First-principles data

| Formula | Space group | Method | Result |
|---|---|---|---|
| rutile GeO2 | P42/mnm | r²SCAN | STH binding energy 0.02 eV; depth of the hole polaron level 0.70 eV |
| BeSiN2 | Pmc21 | r²SCAN | STH binding energy 0.12 eV; depth of the hole polaron level 0.84 eV |
| KYO2 | R-3m | r²SCAN | STH binding energy 0.51 eV; depth of the hole polaron level 1.48 eV |
| HfSn2O6 | P4_2/mnm | r²SCAN | STH binding energy 0.25 eV; depth of the hole polaron level 1.35 eV |
| Zn2P3N6 | I-43m | r²SCAN | STH binding energy 1.04 eV; depth of the hole polaron level 2.22 eV |
| Mg3Si2S6 | P-31c | r²SCAN | STH binding energy 0.26 eV; depth of the hole polaron level 0.87 eV |
| tin(II) phosphite (SnHPO3) | C2/m | r²SCAN+rVV10 | STH binding energy 0.18 eV; depth of the hole polaron level 1.14 eV |
| NaAgAl2O4 | Pc | r²SCAN+rVV10 | STH binding energy 0.64 eV; depth of the hole polaron level 1.68 eV |
| InAlSiS4 | I222 | r²SCAN | STH binding energy 0.17 eV; depth of the hole polaron level 0.93 eV |
| Ra3SiO5 | I4/mcm | r²SCAN | STH binding energy 0.48 eV; depth of the hole polaron level 1.23 eV |
| NaAgGeF6 | P2_1/c | r²SCAN | STH binding energy 1.45 eV; depth of the hole polaron level 3.06 eV |
| potassium orthovanadate (K3VO4) | Pnma | r²SCAN | STH binding energy 0.66 eV; depth of the hole polaron level 1.56 eV |
| K6LiAl3Ge2O12 | P1 | r²SCAN | STH binding energy 1.17 eV; depth of the hole polaron level 2.42 eV |
| Rb2TiO2(OH)2 | C2/c | r²SCAN | STH binding energy 0.93 eV; depth of the hole polaron level 2.22 eV; depth of the self-trapped hole level on O 2.22 eV |
| NaAlS2 | R-3m | r²SCAN+rVV10 | STH binding energy 0.03 eV; depth of the hole polaron level 0.72 eV |
| SrCa3Ga4Al2O12(O2) | Cm | r²SCAN | STH binding energy 1.62 eV; depth of the hole polaron level 3.22 eV |